Calculated properties

According to DFT-r2SCAN, NaO$_4$SiYb (space group #62) has a volume of 12.7 Å3/atom. At the DFT-HSE06 level, NaCrW2O8 (space group P2/c) shows a calculated minimum direct band gap of 3.48 eV and a calculated band gap with SOC of 3.45 eV. According to DFT-r2SCAN, FeGeIrRu (space group #216) has a Re ε$_r$ at 633 nm wavelength of 16 and a dielectric loss factor ε″ at 633 nm wavelength of 27. According to r2SCAN+U+rVV10, AgCl$_6$KNi (space group #149) has a volume of 26.2 Å3/atom.